When an In atom (neighbours O at 2.14, 2.18, 2.19, 2.23, 2.24 and 2.35 Å; nearest metal Ga at 2.96 Å; 4.55 Å from the defect) at interstitial H (charge 0; as H on metal; nearest metals Zn at 1.8 Å, Zn at 1.9 Å, In at 2.5 Å, Ga at 2.8 Å and Zn at 3.4 Å) in InGaZnO4 quenched into the amorphous state at 3 K ps⁻¹ is calculated with HSE06 on r2SCAN geometries (remark: a learned potential made the glass; the structure isn't a minimum in HSE06; this method's Ga and In couplings were 30 to 70% too small in two measured radicals; the isotropic part lacks core polarization; this form is never the stable one in HSE06), the isotropic hyperfine constant A_iso of ¹¹⁵In is -33.1 MHz, the A_min(¹¹⁵In) (hyperfine principal value of smallest magnitude) is -30.9 MHz, the principal value of A(¹¹⁵In) with the second-largest magnitude is -33.9 MHz and the strongest principal hyperfine coupling to the indium-115 nucleus is -34.4 MHz.